Simulation summary

Within HSE06+D3, C10H4F2O2Se (Pnma) is found to have an effective mass of electrons of 2.56 m0.